DFT results

Compound; Space group; Case; Functional; Result
CuAu-ordered copper gallium sulfide; -; (112)-oriented surface; r²SCAN; surface energy γ 0.5 J/m^2
PZT 75/25 (Pb4Zr3TiO12); No. 160; -; HSE; magnetic moment per atom 0.0 μ_B/atom
KSrBi; No. 62; -; r²SCAN; magnetic moment per atom 0.0 μ_B/atom
LaMn2NTe2; Imm2; -; r²SCAN; K0 51 GPa
K2MgSiTe4; I-42m; -; r2SCAN+rVV10; magnetic moment per atom 0.0 μ_B/atom
AlMoO3; R3c; -; r2SCAN+U; magnetic moment per atom 0.0 μ_B/atom
NiCoO2; No. 123; temperature: 300, grain: 20; r2SCAN+U; "four-phonon contribution to the total scattering rate of heat-carrying phonons at 300 K (BTE, r2SCAN+U) 7.6 %; MFP above which phonons contribute half of κL at 300 K from the Boltzmann transport equation with r²SCAN+U 70.9 nm"
Mg2ZnGa; No. 140; -; r²SCAN; "ρ_calc 4.16 g cm⁻³; ΔE vs. competing phases 67 meV per atom; energy of cohesion 2.03 eV/atom; DOS at the Fermi level 0.36 per eV per atom"
Cu2CdP8; No. 1; -; perturbation theory (r2SCAN); electronic contribution to the dielectric constant as entered in AMSET 12.5
Sc2GaS4; C2/m; -; a learned potential, at 300 K with vibrations, on a structure that the potential relaxed and DFT didn't; volume at 300 K from a machine-learned potential including vibrational effects 22.18 Å³/atom
TiTa5Re4; No. 123; (001)-oriented surface; r²SCAN; surface energy γ 3.4 J/m^2
Zn2SnSiN4; No. 31; -; r²SCAN; K0 181 GPa
Zr2Ir2SnTe; No. 115; temperature: 300; Boltzmann equation in PET-MAD, on a structure that the potential relaxed and DFT didn't; "mean phonon thermal conductivity κph at 300 K from the Peierls-Boltzmann equation with a learned interatomic potential 9.44 W m⁻¹ K⁻¹; highest principal lattice thermal conductivity at 300 K from the Peierls–Boltzmann equation with a machine-learned force field 9.55 W m⁻¹ K⁻¹; min. principal κL (300 K, BTE, MLIP) 9.22 W m⁻¹ K⁻¹; ratio of largest to smallest principal lattice thermal conductivity at 300 K from the phonon Boltzmann equation with a machine-learnt potential 1.04; average isotopically pure lattice thermal conductivity at 300 K (BTE, machine-learning potential) 9.70 W m⁻¹ K⁻¹; MLIP-predicted mean relative line width of the phonon modes at 300 K from the Peierls-Boltzmann equation 0.64 %"
RbK3PbGe3; No. 218; -; r²SCAN; "rigidity modulus 7 GPa; Young modulus 18 GPa"
ZnGaAlSiAs4; I-4; -; HSEsol; mean atomic volume 22 Å³/atom
Ag2MgSnTe4; I-4; -; HSE; calculated Eg^dir 1.09 eV